crystal  symmetry  method  HSE06 conduction-band complexity factor  minimum eigenvalue of the electron effective mass tensor at the HSE06 level [m_0]  m_e* (HSE06, heaviest direction) [m_0]  minimum same-k energy spacing from the lowest conduction band to the next near the conduction band minimum in HSE06 [eV]  assured electron complexity factor (HSE06)  assured DOS mass m_d* for electrons from HSE06 [m_0]
monoclinic Ba3Si2As4  #15  HSE06  1.5  0.27  2.12  0.13  1.5  0.55
tetragonal ZnAu2SnS4  #121  HSE06  0.8  0.09  0.16  2.69  0.8  0.09
In5SnSb3Te  P1  HSE06  0.7  0.02  0.02  2.54  0.7  0.01
trigonal SrGaGeH  #156  HSE06  8.4  0.20  0.84  1.03  8.4  1.10
orthorhombic Ta2SbO6F  #74  HSE06  1  0.47  0.76  0.73  1  0.61
cubic IrSbTe  #198  HSE06  0.9  0.75  0.75  0.31  0.9  0.71
rhombohedral CdGa4Sb4Se  #160  HSE06  0.8  0.05  0.06  0.21  0.8  0.05
triclinic AsTeSe2  #1  HSE06  2.6  0.13  1.86  0.40  2.6  0.61
MgZn2Se3  Cc  HSE06  1  0.17  0.17  1.21  1  0.16
tetragonal AgZn2InS4  #121  HSE06  0.9  0.20  0.20  1.96  0.9  0.19
wurtzite-derived ZnSiN2  -  HSE06  1  0.34  0.39  1.9  1  0.35
Tl2CdSnS4  I-42m  HSE06  1.1  0.29  0.61  1.71  1.1  0.46